Simulation summary

Within scalar-relativistic PBE0, an isolated pair of neutral Na and P atoms (lowest electronic state found, relative to the separate atoms) (remark: not checked against measurements) is found to have an interaction energy at a separation of 1.4 Å of 10.20 eV, an interaction energy at a separation of 1.5 Å of 7.538 eV, an interaction energy at a separation of 1.6 Å of 5.477 eV, an interaction energy at a separation of 1.8 Å of 2.272 eV, an interaction energy at a separation of 2 Å of 0.463 eV and an interaction energy at a separation of 2.2 Å of -0.676 eV.
aqueous [Ag(C2H8N2)(H2O)2]⁺ (roughly tetrahedral, singlet, ligand bound by 2 amine N; ligand, in any protonation state: ethylenediamine) was studied in B3LYP-D4/C-PCM with no outer waters, where its d(O–H) of the most positively charged hydrogen equals 0.971 Å, its zero point energy E<sub>ZP</sub> equals 418.6 kJ mol⁻¹ and its CN_Ag equals 4.
Within rev-vdW-DF2//r2SCAN+rVV10, acetic acid adsorbed on bare Ge(100), with buckled dimers (p(2×2)) (associative (non-dissociative) adsorption at 0.78 nm⁻²) (remark: the same calculation in r2SCAN+rVV10 missed its lab check) is found to have an E<sub>ads</sub> (negative for stable adsorption) of -0.76 eV.
An O atom (bonded to 3 In and 1 Ga; 2.99 Å from the defect) at interstitial H (charge +1; as a hydroxyl; nearest metals Zn at 2.5 Å, In at 2.6 Å, Zn at 2.6 Å, In at 2.8 Å and In at 3.0 Å) in low-density amorphous InGaZnO<sub>4</sub> (4.75 g/cm³) was studied in LAK on r2SCAN geometries (remark: such values missed their lab check; a learned potential made the glass), where its NQCC C_Q for ¹⁷O equals -3.89 MHz.
Within HSE, Cr replacing Ga in monoclinic gallium(III) oxide (charge +2, spin 1/2, on the Ga site with 4 O at a mean 1.84 Å, about Cs symmetry, nucleus: Ga with 6 O at 1.91 to 2.13 Å, 3.44 Å from the atom with the most spin, mean of 2 alike) (remark: the isotropic part lacks core polarization) is found to have an isotropic hyperfine parameter a(⁶⁹Ga) of 28.2 MHz and a Ga-69 dipolar hyperfine constant A<sub>dip</sub> (A∥ = A<sub>iso</sub> + 2A_dip) of 2.02 MHz.
the second intermediate in the aqueous cleavage of the Si-Si bond of SiF-Si across the dimer of a nine-atom cage cut from Si(100) and capped with H (a cluster model of silicon) by OH⁻ (3 further explicit waters, etchant at 1 mol/L, associative path; at this point: with the bond broken and a new group on the center) was studied in B3LYP-D4/C-PCM, where its r(Si–Si_leaving) equals 4.480 Å, its internuclear separation R(Si–O) of the new bond equals 1.643 Å and its angle between the newly formed bond and the leaving-group bond equals 68 degrees.
Within r²SCAN, CaAuIn2 [Cmcm] (r2SCAN structure, axes a < c < b) is found to have an areal ballistic conductance for transport normal to the (111) plane of 0.396 ×10¹⁵ S/m².
an O vacancy with added NH near the interface of amorphous SiO2 on amorphous InGaZnO4 (0.8 Å into the amorphous InGaZnO4 from interface 1) was studied in TASK (remark: one site in one model; a metastable level in HSE06; includes a wider rearrangement of the stack; the same calculation in HSE06 missed its lab check), where its defect level (+2/+1) above E<sub>V</sub> of a-InGaZnO<sub>4</sub> equals 0.67 eV.